Calculated properties

We ran transition-state theory on PBEsol with r2SCAN+rVV10's prefactor on a lone Au adatom at a square-microfaceted A step on Ir(111) (remark: the same calculation in r2SCAN+rVV10 missed its lab check on barriers) and found that its edge-diffusion jump rate per path along the base of the step at 25 °C is 1100 s⁻¹, its edge-diffusion jump rate per path along the base of the step at 100 °C is 88000 s⁻¹, its edge-diffusion jump rate per path along the base of the step at 250 °C is 1.3e+07 s⁻¹ and its edge-diffusion jump rate per path along the base of the step at 400 °C is 2e+08 s⁻¹.